At the PBEsol ΔSCF on r2SCAN+rVV10 geometries level, a Nb atom (bonded to 5 F, and to Cu of the surface) of intact adsorbed NbF5 on adsorbate-free Cu (111) facet (coverage 1.14 per nm²) (remark: its lab check passed, but had no case like this; its calibration, in a metal, may not carry over; less sure for a transition metal in a compound) shows a core-level Nb 3d5/2 binding energy (from the Fermi level, calibrated to one measured line) of 206.81 eV.